Computed values

compound; symmetry; case; theory; spread of the adsorption energy of COOH over BEEF-vdW's ensemble [eV]; spread of the adsorption energy of HCOO over BEEF-vdW's ensemble [eV]; spread of the adsorption energy of COOH less that of HCOO over BEEF-vdW's ensemble [eV]
Au2As3; C2/m; (111) surface, slab: large; the study of adsorption in BEEF-vdW (on RPBE's structures); 0.24; 0.26; 0.08
CoAu3Sb8(10-11) surface; R-3, rhombohedral; slab: large; the study of adsorption in BEEF-vdW (on RPBE's structures); 0.22; 0.24; 0.13
Ag8As(110) surface; I4/mmm, tetragonal; slab: large; the study of adsorption in BEEF-vdW (on RPBE's structures); 0.25; 0.24; 0.12
AuAs; P42/mmc; (101) surface, slab: large; the study of adsorption in BEEF-vdW (on RPBE's structures); 0.18; 0.20; 0.10
NbSbS2(0001) surface; R-3m, rhombohedral; slab: large; the study of adsorption in BEEF-vdW (on RPBE's structures); 0.30; 0.36; 0.12